Compound & Space group & System & Method & Remark & Result \\
\hline
reaction Rh(acac) + SiH2Cl2 → Rh(SiH2Cl)(acac)Cl in the gas phase & - & acac: acetylacetonate & PW6B95-D3(BJ)//ωB97X-D3(BJ) & the same calculation in ωB97M-V missed its lab check on activation energies; a ground state's spin is unsure & 298 K activation enthalpy for the triplet channel measured from the separated-reactant asymptote -72.0 kJ mol⁻¹ \\
BPSG (Si28B6P4O75 model, Si:B:P = 14:3:2) & - & one NO molecule, at one cell's bottleneck, in a ring of 5 Si, 1 B, 1 P and 7 O atoms, centred 2.21 Å from the nearest atom of the undisturbed glass, closest contact N to B 2.52 Å & PBE0-D3(BJ) on r2SCAN+rVV10 geometries & not checked against measurements; the glass is a bond-switching model; the search can miss sites where the gas takes an electron or reacts & permeation energy barrier ΔE_perm (top of the easiest pathway through the glass, with the free gas as zero) 0.56 eV; migration energy Em (deepest site to the peak of the lowest-barrier path across the glass) 0.81 eV \\
two-atom system of uncharged Al and K in free space & - & lowest electronic state found, relative to the separate atoms & scalar-relativistic PBE0 & not checked against measurements & interatomic potential at 0.4 Å 1163.7 eV; interatomic potential at 0.45 Å 843.7 eV; interatomic potential at 0.5 Å 623.8 eV; interatomic potential at 0.6 Å 365.8 eV; interatomic potential at 0.7 Å 233.5 eV; interatomic potential at 0.8 Å 159.5 eV \\
one Rh atom on free-standing pristine graphene, at 2% biaxial tension & - & - & RPBE on r2SCAN+rVV10 geometries & the same calculation in r2SCAN+rVV10 missed its lab check & Eb at the lowest-energy site, relative to the free atom (positive = bound) 1.11 eV; saddle-point energy for passing through, measured from the free-atom limit 7.15 eV \\
clean TiN(100) & - & C atom (in C2H6N; bonded to 3 H and N; one of 2 alike) of the adsorbed product of the step SiMe3(NMe2) → SiMe3* + NMe2*, coverage 0.86 per nm² & r2SCAN on r2SCAN+rVV10 geometries & the product may have lower forms; the hole is probably overscreened in this small cell & net Bader charge of the core-ionized carbon atom, core-hole charge included -0.74 e; change in adsorbate Bader electron population from the ground state to the core-hole state (overestimates electron transfer) 0.55 \\
Ti2N & P42/mnm & Cu migration by the interstitial mechanism & r²SCAN & not checked against measurements & migration barrier Em (∥ [001]) 0.32 eV; 3D migration barrier 2.79 eV; transition-state solution energy of Cu, highest saddle, vs. elemental bulk Cu 3.71 eV \\
the reaction Cu(iPr-amd)* → Cu(CH3CH(CH2)NC(CH3)NCH(CH3)CH3)* + H* on Al-terminated θ-CuAl2(001) precovered with 6.6 CH3 per nm² & - & 1.83 nm² cell, iPr-amd: N,N'-diisopropylacetamidinate & RPBE//rev-vdW-DF2 & the surface itself rearranges; the layer rearranges into a higher form than its reference, and a lower one may exist & energy barrier for the surface reaction from the adsorbed initial state 1.96 eV; TS energy vs. gas-phase reactant 1.61 eV; ΔETS relative to the clean surface (gas-phase reference for both) 2.89 eV \\
isolated C atom on suspended monolayer h-BN with one N monovacancy & - & the relaxed defect's two sides differ, and one is called the upper, where it lands from above & RPBE-D3(0) on r2SCAN+rVV10 geometries & - & total m_spin 1 μB \\
amorphous mixed oxide of indium, gallium and zinc in the atomic proportions 2:2:1 & - & In atom (bonded to 6 O at 2.08 to 2.32 Å), defect-free, quenched sample 4 & HSE06 on r2SCAN geometries & such values missed their lab check, which had only other elements; a learned potential made the glass & ¹¹⁵In quadrupole coupling C_Q (eQV_zz/h) -195 MHz \\
the reaction Rh(acac)2* → Rh(CH3C(O)CHC(CH2)O)(acac)* + H* on Rh(211) & - & acac: acetylacetonate & rev-vdW-DF2 & this method puts whole depositions too far uphill & reaction energy E_rxn, non-interacting separate adsorbates -0.41 eV \\
Rh_3 on θ-TaN(0001) terminated by 1 ML NH at the next N sites & - & - & PBEsol & an idealized termination; the same calculation in r2SCAN+rVV10 missed its lab check; reactions weren't searched for, so a lower one may exist & energy of the surface-bond-breaking configuration relative to the lowest-energy intact configuration -1.18 eV \\
thermal ALD of NiSi on Ni/Si-terminated NiSi(111) from NiCp2, then SiH2I2 & - & doses: 10 Pa for 2 s then 100 Pa for 10 s, with 5 s purges & a mean-field microkinetic model on RPBE//rev-vdW-DF2 (worse than guessing on published processes) & this model missed its lab check; the model has no sink for the precursor's carbon, so any that stays limits growth; some by-products' volatility is assumed; no growth of NiSi; that may be false, as this functional puts deposition too far uphill & net Ni deposition per ALD cycle at 200 °C 0.00 atoms/nm²; net Si deposition per ALD cycle at 200 °C 0.00 atoms/nm² \\
(110) face of alpha-PdCl2 & - & reaction Pd(CO)* + CO(g) → Pd(CO)2* at a top Pd atom (originally bonded to 4 Cl), 1.55 nm² cell & r2SCAN+rVV10 & not checked against measurements; a state may be metastable & ligand-uptake reaction energy -0.67 eV \\
(0001) surface of β-Si3N4 with NH2 and NH coverages of 6.0 and 6.0 nm⁻² & - & C atom (in C13H17HfO; bonded to 3 H and O) of the adsorbed product of the step N-H* + Hf(MeCp)2Me(OMe) → N-Hf(MeCp)2(OMe)* + CH4, coverage 0.67 per nm² & r2SCAN ΔSCF on r2SCAN+rVV10 geometries & not checked against measurements; the product may have lower forms & core-level C 1s binding-energy shift (relative to C bonded to 3 H and O in gaseous Hf(MeCp)2Me(OMe)) -0.89 eV; initial-state part of the C 1s shift (relative to C bonded to 3 H and O in gaseous Hf(MeCp)2Me(OMe)) 0.00 eV; final-state (screening) part of the C 1s shift (relative to C bonded to 3 H and O in gaseous Hf(MeCp)2Me(OMe)) -0.89 eV \\
lanthanum-doped Hf0.5Zr0.5O2 in the polar Pca2_1 phase, La on 6.25% of cation sites with compensating V_O on 1.56% of O sites & - & (001) film at +3% biaxial strain, one quasi-random Hf15Zr15La2O63 cell, single domain, axis 1 the long one and 3 along the polarization as counted from fluorite & r2SCAN+rVV10 & - & clamped-ion contribution to the piezoelectric constant e33 0.52 C m⁻²; internal-strain term of e33 -3.18 C m⁻²; clamped-ion elastic constant C33 393 GPa \\
Cl-covered Si(111) & - & reaction SiH2(g) + Cl* → SiH2Cl* (insertion in a surface bond) at a surface Si atom, 1.15 nm² cell & HSE06-D3(BJ)//r2SCAN+rVV10 & not checked against measurements; a structure isn't fully relaxed; other bonds change too; the saddle covers only part of the step; the saddle may be that of another motion & transition-state energy relative to the separated reactants -0.29 eV \\